DFT results

crystal; space group; system; theory; remark; width-normalised Sharvin conductance GSh/W [G₀/nm]; conductance per unit cross-section in the ballistic limit [×10¹⁵ S/m²]; ballistic conductance per unit area relative to bulk; conductivity normalised by its bulk value at the same constant τ
Ir; #225; freestanding (100) thin film (t = 3.08 nm), 16 atomic layers thick, [001] transport direction, T = 300 K; RPBE on rescaled r²SCAN geometries; not checked against measurements; 67.4; 1.68; 0.836; 0.693